Computed values

| formula | symmetry | method | lowest Γ-point phonon frequency excluding acoustic modes (imaginary reported as negative) [1/cm] |
|---|---|---|---|
| YAu2Al2 | I4/mmm | PBEsol | 69.61 |
| SrPdSi3 | I4mm | PET-OMAD-S (machine-learned potential) | 122.6 |
| PdAg2F5 | C2/c | PBEsol | -42.17 |
| MgHg4STe4 | I-4m2 | PET-OMAD-S (machine-learned potential) | 10.43 |
| Ba3Cu4Sb4 | C2/m | PBEsol | 33.19 |
| Nb4AlC2P | P-6m2 | PBEsol | 105.9 |
| RbBaBr3 | Pmmn | PBEsol | -27.15 |
| RhIn2 | I4/mcm | MACE-MPA-0 (machine-learned potential) | 49.67 |
| InGaSe3 | C2/m | rVV10 | 35.05 |
| Ru3Rh2CoAl6 | Immm | PBEsol | 138.0 |
| Hf2RuAu6 | C2/m | PBEsol | 71.16 |
| Ge6TeSe5 | Cm | SevenNet-0 (machine-learned potential) | 47.55 |